{"formula": "AuNiBa2N", "sg": "P4/mmm", "xc": "r2SCAN", "400–700 nm absorption cross section per volume of a sphere in water in the small-particle limit [μm²/μm³]": 28, "700–1350 nm absorption cross section per volume of a sphere in water in the small-particle limit [μm²/μm³]": 12}
{"formula": "La3CoGa3Ge2", "sg": "P-62m", "xc": "r2SCAN", "400–700 nm absorption cross section per volume of a sphere in water in the small-particle limit [μm²/μm³]": 10, "700–1350 nm absorption cross section per volume of a sphere in water in the small-particle limit [μm²/μm³]": 3.3}
{"formula": "Rh4CaO8", "sg": "R-3m", "xc": "r2SCAN", "400–700 nm absorption cross section per volume of a sphere in water in the small-particle limit [μm²/μm³]": 5.1, "700–1350 nm absorption cross section per volume of a sphere in water in the small-particle limit [μm²/μm³]": 6.3}
{"formula": "PtBa2", "sg": "Fm-3m", "xc": "r2SCAN", "400–700 nm absorption cross section per volume of a sphere in water in the small-particle limit [μm²/μm³]": 29, "700–1350 nm absorption cross section per volume of a sphere in water in the small-particle limit [μm²/μm³]": 8.3}
{"formula": "tetragonal W5Si3", "xc": "r2SCAN", "400–700 nm absorption cross section per volume of a sphere in water in the small-particle limit [μm²/μm³]": 12, "700–1350 nm absorption cross section per volume of a sphere in water in the small-particle limit [μm²/μm³]": 3.8}
{"formula": "GaAgCa", "sg": "Pnma", "xc": "r2SCAN", "400–700 nm absorption cross section per volume of a sphere in water in the small-particle limit [μm²/μm³]": 22, "700–1350 nm absorption cross section per volume of a sphere in water in the small-particle limit [μm²/μm³]": 6.1}
{"formula": "ZnAuLaSr", "sg": "P4mm", "xc": "r2SCAN", "400–700 nm absorption cross section per volume of a sphere in water in the small-particle limit [μm²/μm³]": 35, "700–1350 nm absorption cross section per volume of a sphere in water in the small-particle limit [μm²/μm³]": 5.9}
{"formula": "Ga4CoY", "sg": "Pmma", "xc": "r2SCAN", "400–700 nm absorption cross section per volume of a sphere in water in the small-particle limit [μm²/μm³]": 9.9, "700–1350 nm absorption cross section per volume of a sphere in water in the small-particle limit [μm²/μm³]": 2.7}
{"formula": "Ir3Hf", "sg": "Pm-3m", "xc": "r2SCAN", "400–700 nm absorption cross section per volume of a sphere in water in the small-particle limit [μm²/μm³]": 11, "700–1350 nm absorption cross section per volume of a sphere in water in the small-particle limit [μm²/μm³]": 5.2}
{"formula": "Al2ZnPt2", "sg": "P4/mbm", "xc": "r2SCAN", "400–700 nm absorption cross section per volume of a sphere in water in the small-particle limit [μm²/μm³]": 13, "700–1350 nm absorption cross section per volume of a sphere in water in the small-particle limit [μm²/μm³]": 5.4}
{"formula": "Sn2PdSc", "sg": "P4/mmm", "xc": "r2SCAN", "400–700 nm absorption cross section per volume of a sphere in water in the small-particle limit [μm²/μm³]": 14, "700–1350 nm absorption cross section per volume of a sphere in water in the small-particle limit [μm²/μm³]": 5.7}
{"formula": "BaCuZnGe2", "sg": "I-4m2", "xc": "r2SCAN", "400–700 nm absorption cross section per volume of a sphere in water in the small-particle limit [μm²/μm³]": 13, "700–1350 nm absorption cross section per volume of a sphere in water in the small-particle limit [μm²/μm³]": 8.3}
{"formula": "GaAuMg2", "sg": "P2_1/m", "xc": "r2SCAN", "400–700 nm absorption cross section per volume of a sphere in water in the small-particle limit [μm²/μm³]": 14, "700–1350 nm absorption cross section per volume of a sphere in water in the small-particle limit [μm²/μm³]": 4.0}
{"formula": "La2ScAu4Al3", "sg": "P-4m2", "xc": "r2SCAN", "400–700 nm absorption cross section per volume of a sphere in water in the small-particle limit [μm²/μm³]": 22, "700–1350 nm absorption cross section per volume of a sphere in water in the small-particle limit [μm²/μm³]": 6.2}
{"formula": "Ni4CrSc", "sg": "F-43m", "xc": "r2SCAN", "400–700 nm absorption cross section per volume of a sphere in water in the small-particle limit [μm²/μm³]": 18, "700–1350 nm absorption cross section per volume of a sphere in water in the small-particle limit [μm²/μm³]": 3.9}
{"formula": "SnAgSc2", "sg": "P4/mmm", "xc": "r2SCAN", "400–700 nm absorption cross section per volume of a sphere in water in the small-particle limit [μm²/μm³]": 17, "700–1350 nm absorption cross section per volume of a sphere in water in the small-particle limit [μm²/μm³]": 8.2}
{"formula": "Zr2NH2", "sg": "P-3m1", "xc": "r2SCAN", "400–700 nm absorption cross section per volume of a sphere in water in the small-particle limit [μm²/μm³]": 25, "700–1350 nm absorption cross section per volume of a sphere in water in the small-particle limit [μm²/μm³]": 4.3}
{"formula": "LaPt2Zn5", "sg": "Immm", "xc": "r2SCAN", "400–700 nm absorption cross section per volume of a sphere in water in the small-particle limit [μm²/μm³]": 22, "700–1350 nm absorption cross section per volume of a sphere in water in the small-particle limit [μm²/μm³]": 3.2}
{"formula": "Zn2Ag3Sr", "sg": "Cmcm", "xc": "r2SCAN", "400–700 nm absorption cross section per volume of a sphere in water in the small-particle limit [μm²/μm³]": 23, "700–1350 nm absorption cross section per volume of a sphere in water in the small-particle limit [μm²/μm³]": 3.6}
{"formula": "Pd2BaGe", "sg": "R-3m", "xc": "r2SCAN", "400–700 nm absorption cross section per volume of a sphere in water in the small-particle limit [μm²/μm³]": 32, "700–1350 nm absorption cross section per volume of a sphere in water in the small-particle limit [μm²/μm³]": 5.5}
{"formula": "Sc2PdB6", "sg": "Pbam", "xc": "r2SCAN", "400–700 nm absorption cross section per volume of a sphere in water in the small-particle limit [μm²/μm³]": 16, "700–1350 nm absorption cross section per volume of a sphere in water in the small-particle limit [μm²/μm³]": 7.5}
{"formula": "MnCr4V3", "sg": "P4/mmm", "xc": "r2SCAN", "400–700 nm absorption cross section per volume of a sphere in water in the small-particle limit [μm²/μm³]": 7.4, "700–1350 nm absorption cross section per volume of a sphere in water in the small-particle limit [μm²/μm³]": 5.3}
{"formula": "BiHf2Sb", "sg": "P4mm", "xc": "r2SCAN", "400–700 nm absorption cross section per volume of a sphere in water in the small-particle limit [μm²/μm³]": 13, "700–1350 nm absorption cross section per volume of a sphere in water in the small-particle limit [μm²/μm³]": 5.7}
{"formula": "Al3Pd2Ca", "sg": "Cmcm", "xc": "r2SCAN", "400–700 nm absorption cross section per volume of a sphere in water in the small-particle limit [μm²/μm³]": 20, "700–1350 nm absorption cross section per volume of a sphere in water in the small-particle limit [μm²/μm³]": 6.8}